First-principles data

Task: estimate the PBE0-D3(BJ) on r2SCAN+rVV10 geometries result for amorphous Ta3N5 (over 5 cells of 112 atoms) (remark: a learned potential made the glass).
Answer: calculated median separation of the highest occupied and lowest unoccupied states at Γ, including tail states 3.00 eV

Q: What does PBE0-D3(BJ) on r2SCAN+rVV10 geometries give for a-C:H (36 at.% H, C$_{96}$H$_{54}$) (5 configurations, 150 atoms/cell) (remark: the glass is a bond-switching model)?
A: The calculated median separation of the highest occupied and lowest unoccupied states at Γ, including tail states is 3.52 eV.

Q: What does r2SCAN on r2SCAN+rVV10 geometries give for borophosphosilicate glass (Si$_{28}$B$_6$P$_4$O$_{75}$, B:P:Si = 3:2:14) (5 configurations, 113 atoms/cell) (remark: the glass is a bond-switching model)?
A: The calculated median separation of the highest occupied and lowest unoccupied states at Γ, including tail states is 5.89 eV.

Task: estimate the PBE0-D3(BJ) on r2SCAN+rVV10 geometries result for amorphous SiO2 (over 5 cells of 108 atoms) (remark: a learned potential made the glass).
Answer: calculated median separation of the highest occupied and lowest unoccupied states at Γ, including tail states 8.24 eV

Task: estimate the PBE0-D3(BJ) on r2SCAN+rVV10 geometries result for hydrogenated a-Si containing 10 atomic percent hydrogen (represented by H$_{12}$Si$_{108}$) (5 configurations, 120 atoms/cell) (remark: a learned potential made the glass).
Answer: calculated median separation of the highest occupied and lowest unoccupied states at Γ, including tail states 2.23 eV

Q: What does PBE0-D3(BJ) on r2SCAN+rVV10 geometries give for non-crystalline Zr$_2$Al$_2$O$_7$ (5 configurations, 110 atoms/cell) (remark: a learned potential made the glass)?
A: The calculated median separation of the highest occupied and lowest unoccupied states at Γ, including tail states is 5.84 eV.

Task: estimate the r2SCAN+rVV10 result for non-crystalline Si$_4$O$_5$N$_2$ (5 configurations, 110 atoms/cell) (remark: a learned potential made the glass).
Answer: calculated median separation of the highest occupied and lowest unoccupied states at Γ, including tail states 4.25 eV

Task: estimate the PBE0-D3(BJ) on r2SCAN+rVV10 geometries result for non-crystalline Al$_2$O$_3$ (5 configurations, 110 atoms/cell) (remark: a learned potential made the glass).
Answer: calculated median separation of the highest occupied and lowest unoccupied states at Γ, including tail states 6.23 eV

Task: estimate the PBE0-D3(BJ) on r2SCAN+rVV10 geometries result for non-crystalline SiOCN with 11 atom % H (represented by Si$_{40}$O$_{40}$N$_{18}$C$_{10}$H$_{14}$) (5 configurations, 122 atoms/cell) (remark: the glass is a bond-switching model).
Answer: calculated median separation of the highest occupied and lowest unoccupied states at Γ, including tail states 6.46 eV

Task: estimate the PBE0-D3(BJ) on r2SCAN+rVV10 geometries result for non-crystalline Sc$_2$O$_3$ (5 configurations, 105 atoms/cell) (remark: a learned potential made the glass).
Answer: calculated median separation of the highest occupied and lowest unoccupied states at Γ, including tail states 6.22 eV

Q: What does r2SCAN on r2SCAN+rVV10 geometries give for non-crystalline Si$_2$N$_2$O (5 configurations, 110 atoms/cell) (remark: a learned potential made the glass)?
A: The calculated median separation of the highest occupied and lowest unoccupied states at Γ, including tail states is 3.81 eV.